Calculated properties

Compound	System	Functional	Remark	Log10 of the rate constant of the reaction from the adsorbed state in s⁻¹ (250 °C)
non-crystalline SiO2 with 4.1 surface OH groups per square nanometer	reaction O-[C3H9Si]* + HfCp2Me2 → O-Hf(C5H5)2Me* + [C3H9Si]Me (HfCp2Me2 = bis(cyclopentadienyl)dimethylhafnium) at a full inhibitor layer of (dimethylamino)trimethylsilane (bound by SiMe3(NMe2) + H* → SiC3H9* + C2H7N; 2.8 per nm²), surface cell area 1.45 nm², p = 10 Pa	transition-state theory on HSE06-D3(BJ)//r2SCAN+rVV10	not checked against measurements; a higher saddle may lie on the way; from a constrained structure, not a true saddle; one patch of a glass that a learned potential made; the slab has a lower form; with estimated vibrations	-18.0
non-crystalline HfO2 with 6.7 surface OH groups per square nanometer	reaction APTES → C9H22NO3Si* + H* (by N-H scission; APTES = (3-aminopropyl)triethoxysilane), surface cell area 1.19 nm², p = 10 Pa	transition-state theory on rev-vdW-DF2//r2SCAN+rVV10	this method missed its lab check on sticking probabilities; a higher saddle may lie on the way; an unconfirmed saddle; one patch of a glass that a learned potential made; with estimated vibrations	-0.6
bare Ru(0001) slab	reaction Mo(NMe2)4 → Mo(NMe2)3* + NMe2* (Mo(NMe2)4 = tetrakis(dimethylamido)molybdenum), surface cell area 1.01 nm², p = 10 Pa	transition-state theory on rev-vdW-DF2//r2SCAN+rVV10	this method missed its lab check on sticking probabilities; a structure isn't fully relaxed; crowded by its periodic images; the path was followed in a higher electronic state; with estimated vibrations	9.9
bare TiN(100)	reaction Mo(MeCp)(CO)2(NO) → Mo(MeCp)(CO)2* + NO* (Mo(MeCp)(CO)2(NO) = dicarbonyl(methylcyclopentadienyl)(nitrosyl)molybdenum), 1.16 nm² cell, gas at 10 Pa	transition-state theory on optB88-vdW//r2SCAN+rVV10	r2SCAN+rVV10 missed its lab check on sticking probabilities; a structure isn't fully relaxed; with estimated vibrations	-2.3